According to PBEsol, VIn2O5 (001) (No. 63) (film thickness 5.1 Å) has a mean density of states in a window of roughly ±0.2 eV centred on EF of 0.361 states/eV per atom, a spin polarisation of the electronic states near the Fermi level of 61.44 % and a largest on-site spin moment of 0.370 μB.

At the HSE06 level, the (110) surface of BaAu2 (I41/amd) (4.7 Å film) (remark: doubtful: the k-mesh, or the interpolation on it, may be too coarse) shows a mean density of states in a window of roughly ±0.2 eV centred on EF of 0.215 states/eV per atom.